Calculated properties

crystal	symmetry	system	theory	remark	result
C2/m As2Te3(001) on P-3m1 Sm2O2S(01-11)	-	-	r2SCAN+rVV10 with HSE06 band edges	4f levels left out	VBO (film relative to the substrate) 1.06 eV; CBO (film relative to the substrate) -2.21 eV
Ge1 O4 Pb1(101) surface	Pbcn, No. 60	-	r²SCAN	-	γ_surf 1.11 J m⁻²
hexagonal MoS2(0001) on HfS2(0001)	-	-	r2SCAN+rVV10 with HSE06 band edges	-	VBO (film relative to the substrate) 1.12 eV; CBO (film relative to the substrate) 0.716 eV
Fm-3m SnTe(100) on I4/mmm K2MgH4(001)	-	-	r2SCAN+rVV10 with HSE06 band edges	-	VBO (film relative to the substrate) 1.07 eV; CBO (film relative to the substrate) -3.28 eV
body-centered cubic W(100)/ScAl3(100) stack	-	-	r2SCAN+rVV10	-	work of separation W_sep 4.57 J m⁻²; closest atomic contact across the interface 2.49 Å; ΔΦ (film relative to the substrate) -0.0223 eV
Fm-3m CaS(100) on Pa-3 PtP2(100)	-	-	r2SCAN+rVV10	-	work of separation W_sep 0.800 J m⁻²; closest atomic contact across the interface 2.83 Å; interfacial dipole energy -1.16 eV
potassium yttrium nickel carbide KY2NiC5	Pmn21, No. 31	-	r²SCAN	-	formation energy from the elements -0.20 eV atom⁻¹
CaF2(111) on YOF(0001)	-	-	r2SCAN+rVV10 with HSE06 band edges	-	VBO (film relative to the substrate) -2.80 eV; CBO (film relative to the substrate) 0.0330 eV
Ta2Fe intermetallic	I4/mcm, No. 140	-	GGA-PBEsol	-	ρ_calc 15.21 g/cm^3; ΔE vs. competing phases -5 meV atom⁻¹; Fermi-level density of states 0.96 per eV per atom
Hg3AlTe3Br3	R3	-	HSE	-	computed smallest direct gap 2.11 eV; computed E_g (with SOC) 1.86 eV
lanthanum titanium oxide La3Ti4O12	Im-3, No. 204	-	r²SCAN	-	formation energy from the elements -3.56 eV atom⁻¹
GaAs0.6875Sb0.3125/AlAs on In0.375Al0.625As(001)	-	-	HSE06 with spin–orbit coupling	-	CBO (second layer relative to the first layer) 0.184 eV; VBO (first layer relative to the second layer) 0.796 eV; computed energy gap of the first layer 0.758 eV; computed energy gap of the second layer 1.74 eV
In0.0625Al0.9375As/Al0.1875Ga0.8125As0.0625Sb0.9375 on InP(001)	-	-	HSE06 with spin–orbit coupling	-	CBO (second layer relative to the first layer) 0.278 eV; VBO (first layer relative to the second layer) -1.12 eV; computed energy gap of the first layer 1.66 eV; computed energy gap of the second layer 0.817 eV
WN(10-10)/HgF2(111) stack	-	-	r2SCAN+rVV10	this method failed a lab check: work of separation	work of separation W_sep 1.29 J m⁻²
titanium tantalum carbide TiTa3C2	P21/c, No. 14	treated as non-magnetic	r²SCAN	-	computed band gap E_g 0.00 eV
SnO2(100) on PdS(101)	-	-	r2SCAN+rVV10 with HSE06 band edges	-	VBO (film relative to the substrate) -1.93 eV; CBO (film relative to the substrate) 0.0428 eV